DFT results

N3Sc2Y(100) surface [Pmmn], 4.9 Å thick film by PBEsol → electron work function 3.1 eV
Bi3Te2Se2 [C2/m], (001) surface, 14.8 Å film by rVV10 → electron work function 4.2 eV
ordered Ta0.5Nb1.5CN(11-20) surface [P-6m2], 7.5 Å thick film by optB88-vdW → electron work function 4.3 eV
HfRhRuZr(110) surface [F-43m], 9.1 Å thick film by r2SCAN+rVV10+SOC → electron work function 4.3 eV
Ag2Cu3(10-11) surface [R-3m], 7.0 Å thick film by r2SCAN+D4 → electron work function 4.3 eV
N5Zr4, thin film exposing the (100) face, thickness of about 11 Å, with substitution of the outermost N by C by LDA → electron work function 3.0 eV
AgCa3In2(110) surface [P4/mmm], 7.8 Å thick film by rev-vdW-DF2 → electron work function 3.5 eV
Au2Nb(001) surface [Cmcm], 9.6 Å thick film by HSE06 (remark: doubtful: the cells may differ in a second way, such as a distortion that only some of them made, so their differences needn't come from the stated change) → electron work function 4.9 eV
Co3Ni2Pt3(100) surface [Immm], 9.1 Å thick film by r²SCAN → electron work function 4.8 eV
Ge2IrPt(010) surface [P2_1/m], 3.7 Å thick film by PBEsol → electron work function 4.8 eV
GaMgPd, thin film exposing the (10-10) face, ~8 Å thick, indexed on the ordered crystal's axes by MS0 → electron work function 4.2 eV
InSn2Se4 [I-42d], (110) surface, 3.5 Å film by PBEsol (remark: doubtful) → electron work function 5.0 eV
HfScZn2(110) surface [P4/mmm], 4.6 Å thick film by PBEsol → electron work function 3.7 eV
GeSe3Sn [P-31m], atomically thin sheet, 1 layer thick by vdW-DF3-opt2 → electron work function 5.3 eV
2H-MoSSe [P6_3mc], atomically thin sheet, 4 monolayers by r2SCAN+D3(BJ) (remark: doubtful) → electron work function 6.0 eV
Ga(010) surface [Cmcm], 16.0 Å thick film by HSE06 → electron work function 4.4 eV [experiment: Ga (Cmce): work function 4 eV]
InNp2Pd2(100) surface [P4/mbm], 7.5 Å thick film by PBEsol+SOC (remark: not the ground state) → electron work function 3.2 eV
β-W(110) surface, 4.4 Å thick film by HSE03 → electron work function 4.6 eV [experiment: W (phase not stated): work function 5.25 eV (single crystal, (110) face, 298 K, cleaned by flashing to 2100 K, field emission electron beam)]
YScGa, (100) film, about 8 Å thick (on the ordered crystal's own axes), with In for the outermost Ga by HSE06 → electron work function 4.2 eV
CoPdPtV(100) surface [I-4m2], 3.7 Å thick film by PBEsol (remark: doubtful) → electron work function 5.1 eV
AgP2F12 [P-1], sheet, 2 layers by r2SCAN+D3(BJ) → electron work function 9.8 eV
InLaRu(10-10) surface [P-62m], 6.4 Å thick film by r2SCAN+SOC → electron work function 2.8 eV
CuHf5Rh4(110) surface [P4/mmm], 9.2 Å thick film by r²SCAN → electron work function 4.0 eV
Ga3YZn, thin film exposing the (100) face, thickness of about 8 Å, with substitution of the outermost Ga by Sn by LDA → electron work function 4.1 eV
Ag8In3(100) surface [C2/m], 13.5 Å thick film by r2SCAN+D3(BJ)-ATM+SOC → electron work function 4.1 eV
AgCu [R-3m], (11-20) surface, 5.5 Å film by r²SCAN → electron work function 4.2 eV
Ag2Ca4Sr(100) surface [P2_1/m], 7.7 Å thick film by r2SCAN+SOC → electron work function 3.0 eV
AsSc5Se5(100) surface [C2/m], 5.7 Å thick film by HSE12s → electron work function 3.6 eV
AsCoNi(010) surface [Pnma], 7.0 Å thick film by HSE06 → electron work function 4.6 eV
Si3VW4(101) surface [I4/mcm], 10.7 Å thick film by HSE12s → electron work function 4.5 eV
AuNb8(100) surface [I4/mmm], 14.5 Å thick film by PBEsol → electron work function 3.9 eV
PdPt2Zn3Zr3(10-10) surface [P-62m], 12.4 Å thick film by HSE06 → electron work function 4.1 eV